{"formula": "Te", "case": "(0001) film, about 12 Å thick, with Se for the outermost Te", "xc": "r²SCAN+D3(BJ)", "remark": "doubtful", "density of states within about 0.2 eV of the Fermi level [states/eV per atom]": 0.070}
{"formula": "O6RuSr2Ti", "sg": "I4/m, tetragonal", "case": "F_O (6-fold site), x_F = 16.7%", "xc": "PBE", "remark": "doubtful", "density of states within about 0.4 eV of the Fermi level [states/eV per atom]": 0.279, "spin polarisation near the Fermi level [%]": -57.39}
{"formula": "As3Be4Ca2P", "sg": "P1, triclinic", "case": "Se_As (site 2 of 3), 1/15 substitution", "xc": "PBE+D3", "remark": "doubtful: it includes the strain energy of another functional's geometry", "substitution energy [eV]": -0.11}
{"formula": "AlLuO3", "sg": "Cm, monoclinic", "case": "neutral V_Al (4-fold site), supercell size: 30 atoms, reference: pure elements", "xc": "LAK", "remark": "doubtful: it includes the strain energy of another functional's geometry", "defect formation energy [eV]": 12.31}
{"formula": "O2Ti", "sg": "P6422, hexagonal", "case": "F_O, x_F = 16.7%", "xc": "r2SCAN", "mean distance from the doped site to its 2 nearest neighbours [Å]": 1.957}
{"formula": "Br6OsRb2", "sg": "Fm-3m, cubic", "case": "(111) face, d_slab = 11.9 Å", "xc": "WC", "net moment [μB per atom]": 0.22}
{"formula": "Al12Mo2NbTa", "sg": "Pmmm, orthorhombic", "case": "vanadium dopant on a Mo site, 1/4 substitution", "xc": "r2SCAN", "remark": "doubtful: the cells may differ in a second way, such as a distortion that only some of them made, so their differences needn't come from the stated change", "density of states within about 0.4 eV of the Fermi level [states/eV per atom]": 0.301}
{"formula": "tetragonal BaO3Ti", "case": "neutral V_Ti, supercell size: 40 atoms, reference: pure elements", "xc": "r²SCAN+D3(BJ)-ATM", "defect formation energy [eV]": 15.77}
{"formula": "VCoAg", "sg": "Imm2", "xc": "PBE", "remark": "doubtful", "transverse speed of sound in a polycrystal [km/s]": 2.080, "elastic Debye temperature [K]": 290.7}
{"formula": "trigonal Bi2Pt", "sg": "P31m, trigonal", "case": "Pb_Bi (site 3 of 3), x_Pb = 5.56%", "xc": "PBE", "density of states within about 0.4 eV of the Fermi level [states/eV per atom]": 0.434}
{"formula": "MnSe", "sg": "Fm-3m, cubic", "case": "(001) face, d_slab = 10.5 Å", "xc": "PBE", "remark": "not the ground state", "work function [eV]": 4.04}
{"formula": "NW", "sg": "P63/mmc, hexagonal", "case": "Sn_W (site 1 of 2), 1/16 substitution", "xc": "PET-OMat-S (machine-learned potential)", "substitution energy [eV]": 3.90}
{"formula": "Ge2SeSnTe2", "sg": "P3m1, trigonal", "case": "(11-20) face, d_slab = 4.2 Å", "xc": "PET-OMat-S (machine-learned potential)", "surface energy [J/m²]": 0.17}
{"formula": "ordered GaSb0.5As0.5", "sg": "P-4m2, tetragonal", "case": "neutral Sb_As, supercell size: 32 atoms, reference: pure elements", "xc": "PBEsol", "defect formation energy [eV]": 0.37}
{"formula": "cotunnite-type H2Sr", "sg": "Pnma, orthorhombic", "case": "(001) face, d_slab = 10.8 Å", "xc": "RPBE", "remark": "doubtful: it includes the strain energy of another functional's geometry", "surface energy [J/m²]": 0.43}
{"formula": "Hf5Al2C3", "sg": "R-3m", "xc": "PBE", "density of states within about 0.4 eV of the Fermi level [states/eV per atom]": 0.286}
{"formula": "ZrNbN2", "sg": "P3m1", "case": "neutral Zr vacancy, 36-atom cell, from the pure elements", "xc": "PBEsol", "defect formation energy [eV]": 2.24}
{"formula": "MoNbReS6", "sg": "Cm, monoclinic", "case": "nanosheet, layer number N = 1", "xc": "PBE0", "calculated smallest direct gap [eV]": 2.462}
{"formula": "PtRu3", "sg": "P-6m2, hexagonal", "case": "Ag_Ru (site 3 of 4), biaxial ε∥ = -1% on (0001), 16.7% Ag", "xc": "PBE", "density of states within about 0.4 eV of the Fermi level [states/eV per atom]": 1.061}
{"formula": "Co2Fe", "sg": "P-6m2, hexagonal", "case": "(11-20) face, d_slab = 3.7 Å", "xc": "PBEsol", "net moment [μB per atom]": 2.13}
{"formula": "MgS3Zn2", "sg": "P3m1, trigonal", "case": "neutral V_Zn (site 2 of 2), 24-atom simulation cell", "xc": "LDA", "largest spin moment on one atom [μB]": 0.000}
{"formula": "ordered GaP0.5Sb0.5", "sg": "Pm, monoclinic", "xc": "MACE-MPA-0 (machine-learned potential)", "energy of formation [eV per atom]": -0.25}
{"formula": "thortveitite-type As2Mg2O7", "xc": "PBE", "shortest distance between two atoms [Å]": 1.707}
{"formula": "O3Sc2", "sg": "P-3m1, trigonal", "xc": "PBE", "remark": "doubtful: it includes the strain energy of another functional's geometry", "energy of formation [eV per atom]": -3.43, "measured": "O3Sc2 (C-type, Ia-3): formation enthalpy = -1906 kJ/mol"}
{"formula": "AlCu2InO4", "sg": "P-3m1, trigonal", "case": "(11-20) face, d_slab = 4.6 Å", "xc": "MACE-MPA-0 (machine-learned potential)", "surface energy [J/m²]": 0.89}
{"formula": "beta-AlNaO2", "case": "(010) face, d_slab = 3.5 Å", "xc": "SCAN", "remark": "doubtful: it includes the strain energy of another functional's geometry", "surface energy [J/m²]": 1.55}
{"formula": "rocksalt BaTe", "sg": "Fm-3m, cubic", "xc": "MACE-MPA-0 (machine-learned potential)", "energy of formation [eV per atom]": -1.81, "measured": "formation enthalpy = -269.6 kJ/mol, or -1.397 eV/atom"}
{"formula": "ordered Si0.5Sn0.5", "sg": "Pm, monoclinic", "xc": "PET-OMAD-S (machine-learned potential)", "volume [Å³ per atom]": 26.7}
{"formula": "HfSSe", "case": "neutral V_Hf in a sheet, 36-atom simulation cell", "xc": "PBEsol", "electron affinity [eV]": 6.16}
{"formula": "N3Nb2Ta", "sg": "Cm, monoclinic", "case": "(010) face, d_slab = 5.9 Å", "xc": "r2SCAN", "remark": "doubtful: it includes the strain energy of another functional's geometry", "surface energy [J/m²]": 3.23}
{"formula": "Br2Fe", "case": "nanosheet", "xc": "HSEsol", "remark": "doubtful: this k-mesh is coarse for a metal", "work function [eV]": 5.36}
{"formula": "CN4Nb5", "sg": "I4/m, tetragonal", "case": "(110) face, d_slab = 9.9 Å", "xc": "PBE", "density of states within about 0.2 eV of the Fermi level [states/eV per atom]": 0.435}